Calculated properties

CuInSeS in Cc was studied in DFT-r2SCAN, where its Debye characteristic temperature from elastic data equals 258.5 K.

Mn₆BGe₂ in #189 was studied in PBEsol+DMFT, where its highest long-lived on-site d-electron moment in the paramagnetic (PM) phase equals 2.878 Bohr magnetons and its largest instantaneous d-shell magnetic moment equals 3.201 Bohr magnetons.

A neutral C antisite on the Si site (site 5 of 5) in Si₅C₃ in #156 (32-atom host supercell, Si-rich regime) was studied in PET-MAD-S 1.6 (machine-learned potential), where its defect formation enthalpy ΔHf equals 3.79 eV.

Mg2CaZnO4 in Pmm2 was studied in DD-RSH-CAM, where its computed bandgap equals 5.73 eV.